| crystal | symmetry | functional | maximum on-site magnetic moment [Bohr magnetons] | spontaneous magnetization [T] | energy gain of the FM state over the most stable alternative spin configuration [meV per magnetic atom] |
|---|---|---|---|---|---|
| Eu2H2(BH4)Br | Pmm2 | r2SCAN meta-GGA | 6.73 | 1.28 | 2 |